1. FeRu₂Ga in #225, at 6 GPa: r2SCAN meta-GGA volume per atom 12.9 Å^3/atom